Computed values

r²SCAN run on LaLuMn₂O₆ (R3) finished: density = 7.41 g/cm³, cohesive energy = 6.13 eV/atom, states at Fermi level = 0.066 per eV per atom
r2SCAN+D4 run on NbO₂Cl (P2₁/m) finished: density = 3.60 g/cm³, energy above competing phases = 16 meV/atom
r²SCAN run on Ti₃SnB₄ (P6̄m2) finished: density = 5.69 g/cm³, energy above competing phases = 11 meV/atom, cohesive energy = 6.18 eV/atom, states at Fermi level = 0.27 per eV per atom
r²SCAN run on Heusler Au₂ZrIn finished: density = 12.85 g/cm³, states at Fermi level = 0.342 per eV per atom
r²SCAN run on spinel Lu₂CdS₄ finished: density = 5.80 g/cm³, energy above competing phases = -23 meV/atom, cohesive energy = 4.99 eV/atom [lab value: density 5.91 g/cm³ (spinel, calculated from lattice parameters)]
r2SCAN+rVV10 run on Sn₂AsI₂ (P3̄m1) finished: density = 5.84 g/cm³, energy above competing phases = 78 meV/atom, cohesive energy = 2.85 eV/atom, states at Fermi level = 0.47 per eV per atom
r²SCAN run on Pt4Hg2Si (P4/mmm) finished: density = 17.14 g/cm³, energy above competing phases = 83 meV/atom, cohesive energy = 4.35 eV/atom, states at Fermi level = 0.27 per eV per atom
r²SCAN run on RbInO₂ (R3̄m) finished: density = 6.22 g/cm³, energy above competing phases = -53 meV/atom, cohesive energy = 3.94 eV/atom